formula  case  method  remark  BE(Ta 4f7/2) relative to the Fermi edge with single-line experimental calibration [eV]
adsorbate-free cubic-phase TaN(100) with structural distortion  surface Ta atom (bonded to 5 N, and to C of the adsorbate; 0.7 Å below the adsorbate-free surface's top heavy atom) beside intact adsorbed SiMe3(NHSiMe3), coverage 0.65 per nm²  r2SCAN ΔSCF on r2SCAN+rVV10 geometries  its lab check passed, but had no case like this; the thin slab distorts; the surface is metastable, as it has a lower form; the slab is probably too thin, so it may be 0.4 eV off; its calibration, in a metal, may not carry over; at best metastable, as a reacted form is lower  23.90